According to DFT-r2SCAN, W on Ti's site in α-Ti (P63/mmc) (remark: the same calculation in PBEsol missed its lab check) has a lowest eigenvalue of the elastic dipole tensor (positive for lattice expansion) of -4.2 eV, a median of the three elastic dipole tensor eigenvalues (positive when the crystal tends to expand) of -1.2 eV and a largest eigenvalue of the defect force-dipole tensor (positive when the defect expands the lattice) of 0.5 eV.
At the DFT-HSE06 level, regular Si-Si bond near the Si$_{4}$O$_{5}$N$_{2}$/Si(001) interface (1.0 Å into the Si from interface 1, total charge 0, reaction: among the atoms of Si-Si + HCl, a step that breaks Si-Si and Cl-H and forms Si-H, Si-Cl and Si-H) (remark: one path at one site in one model; a more direct path may be much lower; not checked against measurements) shows an energy of the transition state with respect to the neutral site plus free HCl of 1.24 eV.
According to LAK on r²SCAN geometries, an O atom (bonded to 1 Ga and 2 Zn; 2.83 Å from the defect) at an O vacancy holding one H (charge +1; as H on metal; the missing O was bonded to 2 Ga and 2 Zn; nearest metals Ga at 1.8 Å, Ga at 2.3 Å, Zn at 2.3 Å, Zn at 2.5 Å and Zn at 3.2 Å) in amorphous 1:3:6 indium-gallium-zinc oxide (remark: such values missed their lab check; a learned potential made the glass) has a ¹⁷O C_Q of 4.65 MHz.
According to harmonic transition-state theory on rev-vdW-DF2, the reaction Ir(Me-amd)* → Ir* + Me-amd* on Ir(111) (Me-amd: N,N'-dimethylacetamidinate) (remark: this method missed its lab check on barriers) has a log10 k$_{f}$(200 °C) in s⁻¹ of 4.8, a log10 k$_{f}$(300 °C) in s⁻¹ of 5.9, a log10 k$_{f}$(400 °C) in s⁻¹ of 6.6 and a log10 k$_{b}$ (s⁻¹ per site, unit coverages) at 300 °C of 9.6.
At the CCSD(T)//PBE0-D3(BJ) level, the gas-phase reaction NbCp(CO)4 → NbCp(CO)3 + CO (remark: not checked against measurements; a ground state's spin is unsure) shows a ΔH_298K of reaction of 188.7 kJ mol⁻¹.
According to rev-vdW-DF2//r²SCAN+rVV10, the reaction PH3(g) → PH2* + H* (dissociative adsorption) at the two atoms of one dimer (bare Si and bare Si) on clean Si(001)-2×1 with one As atom at the nearest top-layer site of the same type, not bonded to the site (2.36 nm² surface cell) (remark: not checked against measurements; the adsorbed state is at another site) has a binding energy before reaction (negative if bound) of -1.15 eV.
At the PBEsol on HSE06 geometries level, La on the Hf site (La$_{\mathrm{Hf}}$) in ordered Hf$_{0.5}$Zr$_{0.5}$O$_{2}$ (No. 7) (ferroelectric orthorhombic phase with alternating (001) planes of Hf and Zr, q = 0, S = 1/2, near-C1 symmetry) (remark: a lower, rearranged state exists; the defect's images may have set the spin's place) shows a net unpaired spin on all hafnium atoms combined of -0.02 electrons, a net unpaired spin on all lanthanum atoms combined of 0.01 electrons, a net unpaired spin on all oxygen atoms combined of 1.02 electrons and a net unpaired spin on all zirconium atoms combined of -0.01 electrons.
According to HSE06 on r²SCAN geometries, an O atom (bonded to 3 In; 2.34 Å from the defect) at interstitial H (charge +1; as a hydroxyl; nearest metals In at 2.5 Å, In at 2.5 Å, In at 2.6 Å, In at 2.7 Å and In at 2.8 Å) in amorphous In2O3 (remark: such values missed their lab check; a learned potential made the glass) has a ¹⁷O C_Q of 5.10 MHz.
At the DD-RSH-CAM level, interstitial Ni (Ni$_{\mathrm{i}}$) in rhombohedral MoS$_{2}$ (remark: a lower state may be missing; a further charge may be stable; this method missed its lab check) shows a highest stable charge q of 2 e and a lowest stable charge state of 0.00 e.
At the r²SCAN on r²SCAN+rVV10 geometries level, the reaction Al-N + H2 → Al-H + H-N of one molecule with one Al-N bond in amorphous-phase AlN (attack at Al 4-fold coordinated by N, leaving N 3-fold coordinated by Al at 107° and 136° to the reacting bond, one 1.79 Å bond chosen for low product energy) (remark: not checked against measurements; a learned potential made the glass; the search is unsure in glasses with a metal) shows an insertion energy of the intact molecule from the gas phase to a site beside the bond in the empty glass of 1.34 eV.
At the r²SCAN+rVV10//rev-vdW-DF2 level, SiBr3CH3 adsorbed on Si-terminated C49-TiSi2(021) (axes a < c < b) (remark: the same calculation in rev-vdW-DF2 missed its lab check on binding energies) shows a ΔG$_{ads}$ (harmonic approximation, 200 °C, 10 Pa) of 0.84 eV, a ΔG$_{ads}$ (harmonic approximation, 300 °C, 10 Pa) of 1.10 eV and a ΔG$_{ads}$ (harmonic approximation, 400 °C, 10 Pa) of 1.35 eV.
At the RPBE level, the Si adatom on Si/Zr-terminated CuAl2-type Zr2Si(101) (ideal cut, lowest-energy termination) (remark: the same calculation in r2SCAN missed its lab check on pure metals' adatoms; this ideal face wouldn't be stable in equilibrium; the path runs obliquely to this direction) shows a migration energy along [$\bar{1}$$\bar{1}$1] of 2.43 eV and a migration barrier perpendicular to [$\bar{1}$$\bar{1}$1] of 2.43 eV.